DFT results

Y3RhGa3Sn2, (10-10) slab, approximately 12 Å thick, indexed in the ordered unit cell, with Si on the outermost Sn sites | DFT (r2SCAN) | work function Φ 3.14 eV
CaCu2P2 (#129), (100) surface plane, t_film = 6.0 Å | BEEF-vdW | work function Φ 4.54 eV
VMoRu (P4/nmm), (110) surface, 8.5 Å film | SOGGA | work function Φ 4.65 eV
Mo2CoNiSi2 (#160), (11-20) surface plane, t_film = 5.8 Å | DFT-PBEsol | work function Φ 4.71 eV
MnSi2 (I4/mmm), (001) surface, 14.6 Å film | BLYP+SOC | work function Φ 4.20 eV
Ir2Ni8Zn (#12), (001) surface plane, t_film = 10.9 Å | hybrid DFT (HSE06) | work function Φ 4.48 eV
MnFe3Co, (010) film, about 8 Å thick (on the ordered crystal's own axes), with Pd for the outermost Mn | DFT-PBEsol | work function Φ 4.97 eV
Zr3Ti2TaN6 (#12), (010) surface plane, t_film = 14.0 Å | r2SCAN+SOC | work function Φ 2.81 eV
ordered Sr0.5Ca0.5Ag (#123), (110) surface plane, t_film = 8.0 Å | DFT-PBEsol | work function Φ 2.81 eV
Ta6WMo5 (Immm), (001) surface, 6.8 Å film | DFT (r2SCAN) | work function Φ 4.72 eV
SnAsTe3, point defect Al_As in a sheet, 1 of 7 replaced | DFT (LDA) | work function Φ 5.14 eV
Ge3C, (11-20) slab, thickness ≈ 7 Å, indexed as {110} in the underlying cubic cell, Si substituted for the outermost Ge | optPBE-vdW | work function Φ 4.78 eV
La3Ga2Ge4, (001) film, about 8 Å thick (on the ordered crystal's own axes), with Zn for the outermost Ga | GAM | work function Φ 3.59 eV
CaMg2Cu2 (#12), (010) surface plane, t_film = 8.1 Å | HSE12s | work function Φ 3.42 eV
UFeAs2 (#129), (100) surface plane, t_film = 3.9 Å | DFT (r2SCAN) (remark: doubtful) | work function Φ 4.58 eV
Ta2NbCN2 (#156), (11-20) surface plane, t_film = 5.9 Å | r2SCAN+SOC | work function Φ 4.38 eV